Computed values

Formula & Space group & Functional & Calculated minimum direct band gap [eV] \\
\hline
hexagonal RbY$_2$InS$_4$ & P-6m2, #187 & WC & 2.332 \\
hexagonal GaBNAs & P-6m2, #187 & evGW@r2SCAN & 0.600 \\